With LDA, we obtain for MgPb2SnS4 (C2/m) (remark: doubtful: the gap is so narrow that the bands may be inverted) a harmonic mean of the directional hole effective masses of 0.220 m_0.

Calculations on rhombohedral Sc3Ra2BaSi3H3 (R3, no. 146) with PBEsol (remark: doubtful: it relaxed to a cell whose proportions differ from the given one's by over 8%) yield a harmonic mean of the directional hole effective masses of 0.658 m_0.

With r²SCAN, we obtain for tetragonal NiCs2BrCl5 (I4mm, no. 107) (biaxially strained by +2.4% in the (001) plane, cell otherwise fixed) (remark: doubtful) a harmonic mean of the directional hole effective masses of 1.868 m_0.

Calculations on orthorhombic CoAsO4 (Pnc2, no. 30) with mBEEF yield a harmonic mean of the directional hole effective masses of 2.526 m_0.

With HSE06+D3, we obtain for chlorothiazide (C7H6ClN3O4S2) (P1, no. 1) (+0.5% (001) biaxial strain) (remark: doubtful) a harmonic mean of the directional hole effective masses of 5.542 m_0.

With WC, we obtain for rhombohedral ScAgSe2 (scandium silver selenide) (R-3m, no. 166) a harmonic mean of the directional hole effective masses of 0.268 m_0.

With LDA, we obtain for orthorhombic SnCl3Br (Pmn21, no. 31) a harmonic mean of the directional hole effective masses of 2.411 m_0.

With r²SCAN, we obtain for cubic SrCaY4O8 (strontium calcium yttrium oxide) (F-43m, no. 216) a harmonic mean of the directional hole effective masses of 1.618 m_0, a polycrystalline shear modulus in the Voigt-Reuss-Hill approximation of 44.43 GPa, a polycrystalline Young's modulus (Hill) of 118.5 GPa, an elastic constant C11 of 157.9 GPa and an elastic constant C12 of 98.84 GPa.